{"compound": "Cu6V2S4Te3Se", "space_group": "Cm", "method": "HSE", "remark": "doubtful: it includes the strain energy of another functional's geometry", "enthalpy of mixing ΔH_mix from the Cmm2 end members Cu₃VS₂Te₂ and Cu₃VS₂Se₂ [meV/atom]": 0.378}